{"compound": "trigonal SrCd2As2", "space_group": "P-3m1, #164", "method": "GW (G0W0 from PBE)", "calculated bandgap energy [eV]": 0.61}
{"compound": "monoclinic Rb2InGaAs2O", "space_group": "Cm, #8", "system": "external pressure of 4 GPa", "method": "r2SCAN-L", "calculated bandgap energy [eV]": 1.41}
{"compound": "HfTi5C4", "space_group": "P3m1", "system": "at 12 GPa", "method": "hybrid DFT (HSE06)", "calculated bandgap energy [eV]": 0.00}
{"compound": "RbKS5", "space_group": "Cm", "system": "on the lattice of RbKSe5", "method": "hybrid DFT (HSE06)", "calculated bandgap energy [eV]": 2.22}
{"compound": "TaRuFeIn", "space_group": "F-43m", "method": "HISS", "calculated bandgap energy [eV]": 1.53}
{"compound": "tetragonal TaTi5Fe4Cu2", "space_group": "I4/mmm, #139", "method": "DFT-LDA", "calculated bandgap energy [eV]": 0.00}
{"compound": "monoclinic Cs2SrZn2S4", "space_group": "C2/m, #12", "method": "GW (G0W0 from PBE)", "calculated bandgap energy [eV]": 3.84}
{"compound": "orthorhombic SbNS2Cl6", "space_group": "Immm, #71", "system": "external pressure of 2 GPa", "method": "HSE06+D3", "calculated bandgap energy [eV]": 2.61}
{"compound": "monoclinic Na3TaF8", "space_group": "C2/c, #15", "system": "external pressure of 4 GPa", "method": "hybrid DFT (HSE06)", "calculated bandgap energy [eV]": 6.75}
{"compound": "orthorhombic CuHg2AlTe4", "space_group": "Pmn21, #31", "system": "uniaxially strained by -3% along [100]", "method": "hybrid DFT (HSE06)", "calculated bandgap energy [eV]": 0.86}
{"compound": "tetragonal InGaAlTe4", "space_group": "I-4, #82", "method": "hybrid DFT (HSE06)", "calculated bandgap energy [eV]": 0.00}
{"compound": "orthorhombic Lu2SSe2", "space_group": "Immm, #71", "system": "uniaxially strained by +2% along [001]", "method": "DFT (PBEsol)", "calculated bandgap energy [eV]": 0.70}
{"compound": "M'-type LuTaO4", "system": "under biaxial strain of +0.75% in the (010) plane", "method": "hybrid DFT (HSE06)", "calculated bandgap energy [eV]": 5.66}
{"compound": "monoclinic PdPt2AsTe", "space_group": "P21/m, #11", "system": "same cell size and shape as PdNi2AsTe", "method": "SG4", "calculated bandgap energy [eV]": 0.00}
{"compound": "trigonal Mo2CrRuN4", "space_group": "P-3m1, #164", "method": "hybrid DFT (HSE06)", "calculated bandgap energy [eV]": 0.00}
{"compound": "rhombohedral Sr2AuAl", "space_group": "R3m, #160", "method": "hybrid DFT (HSE06)", "calculated bandgap energy [eV]": 0.00}
{"compound": "orthorhombic Ti2N2S", "space_group": "Cmc21, #36", "system": "uniaxially strained by +2% along [001]", "method": "DFT (r2SCAN)", "calculated bandgap energy [eV]": 1.57}
{"compound": "NpB12", "space_group": "Fm-3m", "method": "hybrid DFT (HSE06)", "calculated bandgap energy [eV]": 0.00}
{"compound": "trigonal Cd3SSe2", "space_group": "P3m1, #156", "method": "TM", "calculated bandgap energy [eV]": 0.83}
{"compound": "tetragonal Ba2CdSe2F2", "space_group": "P-4m2, #115", "system": "+2.4% shear, axes [100] and [001]", "method": "hybrid DFT (HSE06)", "calculated bandgap energy [eV]": 2.89}
{"compound": "tetragonal Zr2AgNiCu2In2", "space_group": "P-4m2, #115", "method": "hybrid DFT (HSE06)", "calculated bandgap energy [eV]": 0.00}
{"compound": "tetragonal Na2MgH4", "space_group": "I4/mmm, #139", "method": "DFT-LDA", "calculated bandgap energy [eV]": 3.10}
{"compound": "Bi2Si3O9", "space_group": "P63/m", "system": "+2.4% uniaxial strain along [1-100], other dimensions held", "method": "M11", "calculated bandgap energy [eV]": 10.70}
{"compound": "1T-ZrTe2", "space_group": "P-3m1, #164", "system": "uniaxially strained by -1.6% along [1-100]", "method": "rev-vdW-DF2", "calculated bandgap energy [eV]": 0.00}